Simulation summary

ordered AlP0.4As0.4Sb0.2 (C2)
functional: PBEsol
formation energy: -0.41 eV per atom

CaNi3CuB (P6/mmm)
functional: OFR2
formation energy: -0.35 eV per atom

UPb (Pm-3m)
functional: rVV10
formation energy: 0.25 eV per atom
experimental value: UPb (phase not stated): formation enthalpy = -37.6 kJ/mol (298 K)

CoCu2 (P2_1/m)
functional: SevenNet-l3i5 (machine-learned potential)
remark: not the ground state
formation energy: 0.08 eV per atom

BaCa2AlO4F (I4/mcm)
functional: r²SCAN
formation energy: -3.44 eV per atom

C6H3F3 (C2/c)
functional: PET-MAD-S 1.6 (machine-learned potential)
remark: doubtful: it includes the strain energy of another functional's geometry
formation energy: -0.54 eV per atom

PtZn2Sn (P63/mmc)
functional: LDA
remark: doubtful: it includes the strain energy of another functional's geometry
formation energy: -0.20 eV per atom

Pt3Cu4Sn (C2/m)
functional: PET-OMat-S (machine-learned potential)
formation energy: -0.20 eV per atom

MnPt2 (I4_1/amd)
functional: r²SCAN
remark: doubtful: it includes the strain energy of another functional's geometry
formation energy: -0.59 eV per atom

CaCu6Ge2 (P4/mmm)
functional: r²SCAN
formation energy: -0.18 eV per atom

TaWSi2 (R-3m)
functional: r²SCAN
formation energy: 0.31 eV per atom

ordered Hf0.75Ti0.25O2 (Cmmm)
functional: SevenNet-0 (machine-learned potential)
formation energy: -3.34 eV per atom

PtAg3 (Pm-3m)
functional: PET-OMat-S (machine-learned potential)
formation energy: -0.01 eV per atom

KLiSe (P4/nmm)
functional: WC
remark: doubtful: it includes the strain energy of another functional's geometry
formation energy: -1.33 eV per atom

NbWHf2Te8 (Pmm2)
functional: r²SCAN+rVV10
formation energy: -0.53 eV per atom

Ba3SrCo2O9 (P-3m1)
functional: PBEsol
formation energy: -1.89 eV per atom

MgZrPd2 (P4/mmm)
functional: LAK
formation energy: -0.58 eV per atom

Pt2BiSbAs2 (P2_1)
functional: LDA
remark: doubtful: it includes the strain energy of another functional's geometry
formation energy: -0.36 eV per atom

Fe9Co2Mn (P4/mmm)
functional: HSE06
formation energy: -0.09 eV per atom

YRu (P63/mmc)
functional: r²SCAN+D3(BJ)-ATM
formation energy: -0.28 eV per atom

BiTeS (C2/m)
functional: PBEsol
formation energy: -0.23 eV per atom

YAg2Sb (P63/mmc)
functional: HSE06
remark: doubtful: it includes the strain energy of another functional's geometry
formation energy: -0.49 eV per atom

HfZr3Sb2As2 (P3m1)
functional: SevenNet-0 (machine-learned potential)
formation energy: -0.91 eV per atom

MgLaPt2Al2 (P-3m1)
functional: AM05
remark: doubtful: it includes the strain energy of another functional's geometry
formation energy: -0.87 eV per atom